Crystal	Symmetry	Case	Functional	E_vac − EF [eV]
Y2RhGa3	Cm	(001) surface, ending in YGa over Ga	r²SCAN	3.0
zirconium palladium phosphide Zr₅Pd₉P₇	Amm2	(0 1 0) face, Pd-terminated, with P beneath	r²SCAN	5.0